Calculated properties

crystal, symmetry, case, functional, remark, result
H-covered Ge(001)-2×1, -, "reaction Si2H6(g) + H* → SiH3* + SiH4(g) (exchange with a surface group; the molecule's Si atom gives one of its own H atoms to the leaving group, and takes the surface's) at a surface Sn atom next to Ge, 2.56 nm² cell", rev-vdW-DF2//r2SCAN+rVV10, not checked against measurements, "activation barrier (from the adsorbed state) 1.75 eV; transition-state energy (relative to the separated reactants) 1.42 eV; reverse barrier (from the adsorbed products) 2.07 eV; overall barrier (largest rise from any state to a later one, desorption included) 1.75 eV"
"Si0.5Ge0.5(100) with Si–OH and Ge–H on every dimer, alternating sides along the dimer row", -, "surface Ge atom (bonded to O, 2 Si and Ge; 3.0 Å below the adsorbate-free surface's top heavy atom) beside intact adsorbed RuO4, at a coverage of 0.82/nm²", HSE06 ΔSCF on r2SCAN+rVV10 geometries, "its lab check passed, but had no case like this; one random arrangement of the alloy; a 3p hole stands in for the 3d one; at best metastable, as a reacted form is lower; a bond of the surface opens", "core-level Ge 3d5/2 binding energy (from the vacuum level of the adsorbate-free surface, calibrated to one measured line) 34.44 eV; core-level Ge 3d5/2 binding-energy shift (relative to the substrate's own line) 1.02 eV"
attack of F⁻(aq) that cleaves the Sn–O linkage in Sn(OH)3–OSi(OH)3 (a molecular model of tin silicate), -, "3 additional explicit water molecules, 1 M etchant, pathway in which the metal first binds the incoming group", r2SCAN-D4/SMD//B3LYP-D4, "this method missed its lab check; the change with temperature is unreliable; the metal has fewer neighbors than in many solids, so may react far more easily than its film; the metal may hold too few waters; ωB97M-V's barriers on metals are below measured ones; forms with a further bridge, which can be much lower, were left out", "log10 of the Eyring rate per bond in s⁻¹ (80 °C, 1 mol/L of etchant) 6.3"
pristine am-HfO2 surface, -, "C atom (in C2H3O2; bonded to 2 O and C) of reacted acetic acid (split into C2H3O2 (on Hf) and H (on O)), at a coverage of 0.84/nm²", r2SCAN ΔSCF on r2SCAN+rVV10 geometries, "not checked against measurements; one small patch, and a learned potential made the glass; other products may be lower", initial-state part of the C 1s shift (relative to C bonded to 2 O and C in gaseous AcOH) 0.31 eV
thermal ALD cycle Rh(CH2CHCH2)3 / purge / NH3 / purge for Rh on Rh(100), -, "doses: 10 Pa for 2 s then 100 Pa for 10 s, with 5 s purges", a mean-field microkinetic model on RPBE//rev-vdW-DF2 (worse than guessing on published processes), "this model missed its lab check; the precursor already loosens a ligand as it lands; the model has no sink for the precursor's carbon, so any that stays limits growth; saturation is unsure, as dense layers rebuild the surface; no growth of Rh, with solid C favoured; that may be false, as this functional puts deposition too far uphill", net Rh growth per cycle (100 °C) 0.00 atoms/nm²; net Rh growth per cycle (200 °C) 0.00 atoms/nm²; net Rh growth per cycle (300 °C) 0.00 atoms/nm²; net Rh growth per cycle (400 °C) 0.00 atoms/nm²
theta-Al2O3, C2/m, "Ga_{Al}-N_{O} pair, charge 0, spin 1/2, on the Al site with 4 O at a mean 1.77 Å and the O site with 3 Al at a mean 1.79 Å, about C1 symmetry, nucleus: O with 3 Al at 1.76 to 1.88 Å, 2.9 Å from the atom with the most spin", r2SCAN on HSE06 geometries, -, quadrupole coupling eQVzz/h of ¹⁷O 3.50 MHz; net spin on the atom (in its Voronoi cell) 0.024 electrons
amorphous ZrF4, -, "reaction Zr(OCH3)3* + F* → Zr vacancy + ZrF(OCH3)3(g) at a top Zr atom (originally bonded to 6 F), 1.39 nm^2 surface supercell", r2SCAN+rVV10, not checked against measurements; a state may be metastable; one site of one small amorphous model, desorption energy of the etch product 3.79 eV
Ge, -, "I_{Ge}, [defect] = 1×10²⁰ cm⁻³, q = +1, ignoring scattering from mobile carriers", HSE06 (partly with r2SCAN force constants) + T-matrix and Boltzmann transport, "the same calculation in r2SCAN missed its lab check on dopants that give free carriers; rough, as its electronic state depends on the k-points; the force constants are rough", mean phonon-defect scattering rate (0.5 THz) 0.21 ns⁻¹; mean phonon-defect scattering rate (1 THz) 4.9 ns⁻¹; mean phonon-defect scattering rate (1.5 THz) 170 ns⁻¹; mean phonon-defect scattering rate (2 THz) 130 ns⁻¹; mean phonon-defect scattering rate (3 THz) 100 ns⁻¹; mean phonon-defect scattering rate (4 THz) 79 ns⁻¹
the reaction AlH3(N(CH3)3)* → AlH2(N(CH3)3)* + H* on Al/Ni-terminated NiAl(110) precovered with 1.2 iPr-amd per nm², -, "1.64 nm² cell, iPr-amd: N,N'-diisopropylacetamidinate", harmonic transition-state theory on RPBE//rev-vdW-DF2, "may be too fast, as any rise to the separated fragments isn't counted", "log10 of the forward rate constant in s⁻¹ (200 °C) 9.6; log10 of the forward rate constant in s⁻¹ (300 °C) 10.2; log10 of the forward rate constant in s⁻¹ (400 °C) 10.6; log10 of the reaction probability per collision from the gas (300 °C, if the layer doesn't block it) -5.5"
ordered Hf0.5Zr0.5O2, Pc, "F_{O}-La_{Hf} pair, polar orthorhombic phase, Hf and Zr in alternate (001) planes, charge 0, on the O site with 2 Hf at 2.04 to 2.13 Å and 1 Zr at 2.17 Å, atom: Hf with 6 O at 2.08 to 2.23 Å and 1 F at 2.10 Å, 2.1 Å from the defect", HSE06 ΔSCF on r2SCAN geometries, "such values missed their lab check, which had only other elements; the frozen core may make Hf's shifts 10 to 20% too large", core-level Hf 4f binding-energy shift (relative to the perfect crystal) 0.31 eV
"Hf0.5Zr0.5O2, tetragonal, S.G. P42/nmc, N on 3.12% of anion sites, compensating O vacancies on 1.56% of O sites", -, "epitaxially strained to the (111) plane of the polar phase at -2% biaxial strain, in its own lowest-energy orientation, single Hf16Zr16O61N2 SQS", r²SCAN, "the same calculation in r2SCAN+rVV10 missed its lab check; the tetragonal cell is distorted, and is tetragonal only on average; linear only in small fields; functionals disagree widely", "mean static permittivity (at fixed strain) 19.9; static permittivity normal to the film (at fixed strain, with its fourfold axis at about 55° to the film's normal) 15.6; lowest principal static permittivity (at fixed strain) 15.4; middle principal static permittivity (at fixed strain) 16.0; highest principal static permittivity (at fixed strain) 28.4"
O vacancy with added S near the amorphous La2O3/amorphous SiO2 interface, -, 1.8 Å into the a-La2O3 from interface 1, r²SCAN, one site in one model; the defect moves or rebonds away from this site; a lower structure may be missing; includes a wider rearrangement of the stack; an unsure charge correction; its depth differs with its charge; not checked against measurements, binding energy (positive if bound) relative to a free S atom (charge +2 before and after) 4.08 eV
amorphous In-Zn oxide (In:Zn = 5:1), -, "H atom (of a hydroxyl; nearest O at 0.970 and 2.86 Å; its O has In at 2.17 Å (which has 5 O), In at 2.30 Å (5 O), In at 2.36 Å (5 O)) at two interstitial H from a split H2 (charge 0; as one H on metal and a hydroxyl; the metals nearest to either H are In at 1.8 Å, Zn at 2.3 Å, Zn at 2.4 Å, In at 2.8 Å and In at 2.8 Å)", r²SCAN, "such values missed their lab check, which had only other elements; a learned potential made the glass", quadrupole coupling C_Q of ²H 0.290 MHz; field-gradient asymmetry η 0.00
"Zn-doped GaAlAs2 (P-4m2, 1.4×10²¹ cm⁻³, 12.5% of Al sites substituted)", -, "ordered alloy supercell, periodic charge-neutral doping, pristine r2SCAN lattice constants, SOC not included", TASK on r2SCAN geometries, the same calculation in HSE06 missed its lab check, calculated change in the band gap (undoped host with as many holes in jellium) 0.029 eV; optical effective mass (undoped host with as many holes in jellium) 0.507 m_e; unscreened plasma energy (undoped host with as many holes in jellium) 1.93 eV
bilayer of GaSe-type Ga2SSe (S-Ga-Ga-Se from the bottom) on HfS2 in AbC BaaB stacking, -, "sites labeled bottom to top, uppercase for anions and lowercase for cations, strained to the same lattice parameter", LDA, not checked against measurements, valence band maximum relative to the vacuum above -6.003 eV; conduction band minimum relative to the vacuum above -5.245 eV
Ga on Si's site near the interface of SiO2 on the polar faces of GaN, -, "2.0 Å into the amorphous SiO2 from interface 1, the Ga face, (0001), of GaN against SiO2, at a site bonded to 4 O", TASK, one site in one model; one charge is only metastable; involves a charge at which the stack's own anions bond to each other; the same calculation in HSE06 missed its lab check, transition level above valence band of GaN (+1/0) -0.63 eV
regular silicon-oxygen bond near the interface of amorphous Hf0.5Zr0.5O2 on amorphous SiO2, -, "1.5 Å into the amorphous SiO2 from interface 1, total charge 0, reaction: Si-O + H2 → Si-H + H-O", r2SCAN+rVV10, one path at one site in one model; not checked against measurements, energy of the initial state relative to the neutral site alone and H2 in the gas 0.48 eV; energy of the transition state relative to the neutral site alone and H2 in the gas 1.23 eV; energy of the final state relative to the neutral site alone and H2 in the gas 0.40 eV
OH on Se's site in free-standing monolayer SnSe (puckered), -, -, HSE06, the defect holds the carrier little better than the perfect sheet does; an unsure charge correction; such values missed their lab check, transition level above valence band (-1/-2) 2.01 eV; transition level below conduction band (-1/-2) -0.41 eV; transition level relative to the vacuum level (-1/-2) -2.77 eV
CuAu-ordered Ga0.5Al0.5As, -, "vanadium replacing aluminum, ordered alloy", r²SCAN, -, "unpaired electrons (charge 0) 2; unpaired electrons (charge -1) 3; local moment on the V atom (charge 0, in its PAW sphere) 1.95 μB; local moment on the V atom (charge -1, in its PAW sphere) 2.38 μB"
amorphous Ga2O3, -, "Ga atom (bonded to 5 O at 1.87 to 1.99 Å), defect-free quenched configuration #5", r2SCAN with semicore states, such values missed their lab check; a learned potential made the glass, quadrupole coupling C_Q of ⁷¹Ga -8.2 MHz
a-In-Zn-O (cation ratio In:Zn = 1:1), -, "O atom (bonded to 2 In and 1 Zn; to 3 In and 1 Zn without the defect; 1.62 Å from the defect) at an O vacancy holding two H (charge +2; as one H on metal and a hydroxyl; the missing O was bonded to 2 In and 2 Zn; nearest metals Zn at 1.9 Å, In at 2.1 Å, Zn at 2.6 Å, In at 3.0 Å and In at 3.6 Å)", r²SCAN, "not checked against measurements; a learned potential made the glass; without the cell's charged background, about 0.2 eV higher per unit of positive charge; with the core hole its sign may differ", initial-state O 1s binding-energy shift (relative to its element's mean in the defect-free film) 0.01 eV; initial-state O 1s binding-energy shift (relative to the same atom without the defect) -0.14 eV
Al2O3 film on the As-terminated In0.5Ga0.5As(001) substrate, -, "added F atom (bonded to 1 Al at 1.77 Å; 0.5 Å into the amorphous Al2O3 from the interface) at an As dangling bond (backed by one Al, one Ga and one In) with added F (charge -2; 0.1 Å into the In0.5Ga0.5As from the interface) in a stack", HSE06, one small model of the interface; the alloy is an ordered stand-in; the passivant doesn't stay bonded at the defect; the defect has rebonded away from its first site, intrinsic-atomic-orbital (IAO) charge of F (ground state) -0.55 e
"Zn2SnO4 (P4122) with Mo replacing 12.5% of the Zn atoms, i.e. 3.1×10²¹ Mo atoms per cm³", -, "neutral dopant in a periodic supercell, site coordinated by 6 O, undoped r2SCAN lattice parameters, without SOC", TASK on r2SCAN geometries, not checked against measurements, Fermi level above the conduction band edge (undoped host with as many electrons in jellium) 1.843 eV
the reaction N2H4* → 2 NH2* on Mo(110) precovered with 1.1 C6H6 per nm², -, 1.75 nm² cell, RPBE//rev-vdW-DF2, the clean surface's cell may differ in width, "energy of the transition state less that on the clean surface, both relative to the gas 0.37 eV"
Pca2_1 Hf0.5Zr0.5O2(111) ferroelectric capacitor with Pt(111) electrodes under short-circuit boundary conditions, -, "6 cation planes thick, ordered alloy, fcc Pt strained to fit the film, abrupt single-domain model, polarization counted from cubic fluorite, with 1/2 O removed for each outermost cation at its top interface, polarized toward the top interface, at the interface that the polarization points away from", r2SCAN+rVV10, not checked against measurements; an electrode reconstructed, areal density of contacts from the film's Zr to the electrode's Pt 8.8 per nm²; shortest length of contacts from the film's Zr to the electrode's Pt 3.11 Å; mean length of contacts from the film's Zr to the electrode's Pt 3.35 Å
CdS, P6_3mc, "wurtzite, (0001)[2-1-10] shear, all other stress components relaxed", r²SCAN, -, "lowest phonon frequency (over a small supercell's wavevectors without the translations, negative if imaginary, at 24.5% shear strain) 0.71 THz"
ordered In0.5Ga0.5As, -, "As recoil, CuAu-type ordered zinc blende, 2 Ga + 2 In nearest neighbours, 144-atom supercell, 0 K, PKA ≈3° from [111] and 70° from the nearest bond, impact parameter 2.2 Å to the As atom 3.3 Å ahead along the path, single trajectory at E_PKA = 9.95 eV", r2SCAN molecular dynamics, -, kinetic energy of the struck atom (at 60.95 fs) 2.37 eV; kinetic energy of the struck atom (at 90.76 fs) 0.58 eV; kinetic energy of the struck atom (at 135.76 fs) 0.10 eV; kinetic energy of the struck atom (at 203.26 fs) 0.02 eV; kinetic energy of the struck atom (at 300.76 fs) 0.02 eV
CSi, F-43m, "substitutional Sc on the Si site at the C core of the Lomer edge dislocation, Burgers vector 1/2⟨110⟩, line along ⟨110⟩, glide plane (001), core structure: 5/7 ring, one defect per 12.3 Å of line", r²SCAN, the crystal between the cell's cores is strongly sheared, "distance from Sc to its nearest atom (in the bulk, charge -1) 2.10 Å; Löwdin charge of Sc (in the bulk, charge -1) 1.04 e"
a 4-atom Mn cluster on monolayer MoTe2, -, "lowest form found, unreacted with the surface", HSE06+D3(BJ)//r2SCAN+rVV10, the same calculation in r2SCAN+rVV10 missed its lab check; rests on an intact structure that is metastable against reacting with the surface, binding energy per atom against free atoms (positive if bound) 1.47 eV; energy to split into adsorbed clusters of 2 and 2 atoms 0.73 eV
gaseous SiMe3(OAc), -, name: (acetato)trimethylsilane, binary-encounter-Bethe (BEB) theory on G0W0 levels//ωB97X-D3(BJ), not checked against measurements, total electron-impact ionization cross section at 12 eV 0.312 Å²; total electron-impact ionization cross section at 15 eV 1.86 Å²; total electron-impact ionization cross section at 20 eV 6.44 Å²; total electron-impact ionization cross section at 30 eV 13.3 Å²; total electron-impact ionization cross section at 50 eV 19.0 Å²; total electron-impact ionization cross section at 70 eV 20.4 Å²
"BCl3 adsorbed on hydroxylated tetragonal SrTiO3(001), SrO-terminated, with 3.3 OH bridging two Sr and 3.3 lattice OH per nm²", -, "molecular adsorbate, areal density 0.83 nm⁻²", r2SCAN+rVV10, "the real surface's reconstruction is left out; the surface is metastable, as it has a lower form; at best metastable, as a reacted form is lower in r2SCAN+rVV10; a bond of the surface opens", net Bader charge on the adsorbate -0.07 e; vacuum level shift on adsorption 1.26 eV
amorphous InGaZnO_x (In/Ga/Zn molar ratio 2/1/3), -, nearest metal to an H on metal at interstitial H (charge -1), LAK ΔSCF on r2SCAN geometries, "not checked against measurements; a learned potential made the glass; without the cell's charged background, about 0.2 eV higher per unit of positive charge; some sites aren't minima in HSE06; some sites include a lasting rearrangement of the glass; most sites probably have a lower form", "core-level Zn 2p binding-energy shift (relative to its element's mean in the defect-free film, mean over 17 sites where that is Zn) 0.08 eV; core-level Zn 2p binding-energy shift (relative to its element's mean in the defect-free film, lowest of 17 sites where that is Zn) -0.58 eV; core-level Zn 2p binding-energy shift (relative to its element's mean in the defect-free film, highest of 17 sites where that is Zn) 0.66 eV"